Simulation summary

The (110) surface of Co3B [I-4] was studied in RPBE (remark: on (110), O nearest to Co, H to B), where its RPBE activation energy for H2O dissociation from the gas phase equals 0.63 eV, its RPBE energy barrier for H2O dissociation from the molecularly adsorbed state equals 0.96 eV and its ETS for H2O dissociation in RPBE equals 0.63 eV.

the (0 1 0) Ga3FeZn8O9N3 surface [No. 1] was studied in RPBE (remark: on the FeGaON side of (010), with the saddle 0.46 eV below the gas), where its RPBE activation energy for H2O dissociation from the gas phase equals 0.00 eV.

the (0 0 1) HgCuTi2 surface [No. 129] was studied in RPBE (remark: on (001), nearest to Hg), where its RPBE activation energy for H2O dissociation from the gas phase equals 1.86 eV and its ETS for H2O dissociation in RPBE equals 1.86 eV.

Within RPBE, the (0001) Zn28Ir28B surface [No. 143] (remark: on the B side of (0001), with the saddle 0.20 eV below the gas) is found to have a RPBE activation energy for H2O dissociation from the gas phase of 0.00 eV.